First-principles data

We ran DFT (PBEsol) on MoAg (space group Cmmm) (+0.8% biaxial strain in the (001) plane) and found that its longest center-to-vertex distance in the Ag coordination polyhedron is 2.924 angstrom and its out-of-plane strain normal to (001) is -0.813 %.
When AlIn5P6 (space group Cm) (uniaxial strain ε = -1.5% along [001]) is calculated with DFT (PBEsol), the calculated energy band gap is 0.93 eV.
When Ti4C3N (space group Pm-3m) is calculated with MACE-MPA-0 (machine-learned potential), the ΔEf is -1.11 eV/atom.
We ran DFT (PBE) on Ru3Pt (space group Pm-3m) and found that its density of states within about 0.2 eV of the Fermi energy is 1.011 states/eV per atom and its avg. Fermi velocity vF is 5.863 10⁵ m/s.
We ran DFT (PBE) on ordered AlSb0.5As0.5 (space group P-4m2) and found that its unit-cell edge length a is 4.230 angstrom, its c lattice constant is 5.989 angstrom, its crystal density is 3.885 g/cm^3 and its average nearest-neighbor distance is 2.560 angstrom.
We ran SevenNet-0 (machine-learned potential) on Li2VFeS4 (space group C2/m) (remark: without LO-TO splitting) and found that its top zone-centre optical mode is 296 cm^-1.
When a two-dimensional (2D) nanosheet of AsSbSTe2 (biaxial strain ε∥ = -1%) is calculated with PBE0@PBE, the calculated smallest direct gap is 1.874 eV.
When Al7Ni (space group C2/m) ((001) biaxial strain, ε = -2.25%) is calculated with DFT (PBE) (remark: doubtful: the k-mesh, or the interpolation on it, may be too coarse), the density of states within about 0.2 eV of the Fermi energy is 0.392 states/eV per atom.
When Al5Mo3 (space group P4/mmm) is calculated with LAK, the cell volume per atom is 15.4 Å³ per atom.
When ordered Zr0.5Hf0.5O2 (space group P-4m2) is calculated with WC (remark: doubtful), the mh* (harmonic average over directions) is 1.242 m_0.
When GaSc2YN4 (space group C2/m) is calculated with DFT (PBEsol), the crystal density is 5.429 g/cm^3, the average nearest-neighbor distance is 2.214 angstrom, the unit-cell edge length a is 10.61 angstrom, the b-axis length is 3.197 angstrom, the c lattice constant is 5.552 angstrom and the lattice angle β of the conventional cell is 98.56 °.
We ran DFT (PBE) on half-Heusler ScNiSb (space group F-43m) and found that its cell volume per atom is 19.1 Å³ per atom.
When FeBi2ScO6 (space group R3) is calculated with PET-OMat-S (machine-learned potential), the C44 is 44.53 GPa, the Poisson's ratio νH in the Hill approximation is 0.297, the polycrystalline longitudinal sound velocity is 4.703 km s⁻¹, the transverse sound velocity vt of the polycrystalline aggregate is 2.525 km s⁻¹ and the θD from the mean sound velocity is 352.8 K.
When V3Ca2NaO10 (space group P4/mmm) is calculated with r2SCAN meta-GGA, the CBM effective mass is 0.36 m_0.
When VSiC2 (space group P63mc) is calculated with DFT (PBE), the cell volume per atom is 11.1 Å³ per atom.
When W2TaN3 (space group P-6m2) is calculated with DFT (PBEsol), the crystal density is 15.94 g/cm^3, the average nearest-neighbor distance is 2.189 angstrom, the unit-cell edge length a is 2.875 angstrom, the c lattice constant is 8.595 angstrom and the mean distance between the tungsten site and the 6 closest atoms is 2.187 angstrom.